{"formula": "Ru2AlB2", "sg": "Cmmm", "case": "neutral B vacancy, B-rich", "xc": "r2SCAN", "formation energy E_f [eV]": -0.60}
{"formula": "Al3 Cr1 Mo1 Si1", "sg": "C2", "xc": "r2SCAN", "ferromagnetic stabilization energy relative to the lowest competing magnetic order [meV per magnetic atom]": -43}
{"formula": "TiWC2", "sg": "R-3m", "xc": "r2SCAN", "E_f [eV per atom]": -0.56}
{"formula": "B2 Hf1 O6 Sr1", "sg": "R-3", "xc": "r²SCAN+U, at the ground state's structure", "estimated depth of the Ce³⁺ 5d level below the conduction band edge [eV]": 1.58}